| compound | space group | system | method | remark | result |
|---|---|---|---|---|---|
| c-elemental silicon | - | C–N complex (CSi–NSi), charge 0, spin 1/2, about C3v symmetry, nucleus: Si with 4 Si at 2.35 to 2.36 Å, 4.03 Å from the atom with the most spin, mean of 3 alike | r²SCAN on HSE06 geometries | sensitive to the k-mesh | Voronoi atomic spin population ρ 0.001 electrons |
| α-quartz silicon(IV) oxide | P3_221 | S-on-O substitution (SO), charge +1, spin 1/2, about C1 symmetry, nucleus: Si with 3 O at 1.58 to 1.59 Å and 1 S at 2.17 Å, 2.17 Å from the atom with the most spin, mean of 2 alike | r²SCAN on HSE06 geometries | - | Voronoi atomic spin population ρ -0.006 electrons |
| 4H-carborundum | - | P–C complex (P_{Si}–C_{i}), 4H polytype, charge +1, spin 1, on the hexagonal site of Si, about Cs symmetry, nucleus: Si with 4 C at 1.79 to 1.88 Å, 1.79 Å from the atom with the most spin, mean of 2 alike | DD-PBE0 on HSE06 geometries | - | Voronoi atomic spin population ρ 0.050 electrons |
| monoclinic HfO2 | P21/c | F on O's site next to interstitial N, charge +1, spin 1/2, on the O site with 3 Hf at a mean 2.08 Å, about C1 symmetry, nucleus: F with 3 Hf at 2.15 to 2.26 Å and 1 O at 2.45 Å, part of the defect, 2.54 Å from the atom with the most spin | HSE06 | this charge is never the stable one | Voronoi atomic spin population ρ 0.002 electrons; p-orbital spin population in the atom's PAW sphere 0.001 electrons |
| beta-trisilicon tetranitride | - | Ga-on-Si substitution (GaSi), charge 0, spin 1/2, about Cs symmetry, nucleus: Si with 4 N at 1.73 to 1.74 Å, 3.35 Å from the atom with the most spin, mean of 4 alike | PBEsol on HSE06 geometries | - | Voronoi atomic spin population ρ 0.001 electrons |